First-principles data

formula, space group, system, theory, result
tetragonal C4Nb4Sc, #87, -, DFT-r2SCAN, "γ (most stable face and termination, C-rich limit) 1.98 J m⁻²; work function of the most stable termination of the lowest-energy surface in the C-rich limit 3.62 eV"
monoclinic CrGaO3, #15, "neutral missing Ga atom (v_Ga), in the gallium-rich limit", DFT-r2SCAN, formation energy E_f 5.99 eV
tetragonal Co2Ge2La(103), #139, -, "BEEF-vdW, on RPBE's structures", "ΔE_ads of H* (DFT, BEEF-vdW) -0.07 eV"
hexagonal Ga2InN3, #186, -, DFT-r2SCAN, formation energy per atom -0.39 eV/atom